ScZnSn (P63/mmc); r²SCAN; field gradient Vzz (Sc): -2.53 ×10²¹ V/m²; field gradient's asymmetry (Sc): 0.00; quadrupole coupling size (Sc): 13.5 MHz; highest NQR line (Sc): 2.89 MHz; field gradient Vzz (Zn): 2.85 ×10²¹ V/m²; field gradient's asymmetry (Zn): 0.00
UCuLiS₃ (#63); r²SCAN; electron density of states mass: 2.5 m_e; effective density of conduction states at 300 K: 1e+20 per cm³; distance to the next conduction band of its spin: 0.28 eV; distance to the conduction bottom of the other spin: 1.01 eV; hole mass: 6.9 m_e; hole density of states mass: 6.8 m_e
Ni₅Ba₆O₁₅ (#155); r²SCAN+U; bulk over shear modulus: 2.13; longitudinal sound speed: 5.35 km/s; transverse sound speed: 2.87 km/s; mean sound speed: 3.21 km/s; Debye temperature: 396 K; minimum lattice thermal conductivity: 1.1 W/(m K)
PtNiFe₂N (#123); r²SCAN; site moments (Fe): 2.78 μB; site moments (Ni): 0.35 μB; site moments (Pt): 0.44 μB; site moments (N): 0.04 μB